Calculated properties

Q: What does optB88-vdW give for BaSiGe (space group I41md) (remark: doubtful: it includes the strain energy of another functional's geometry)?
A: The formation energy from the elements is -0.43 eV atom⁻¹.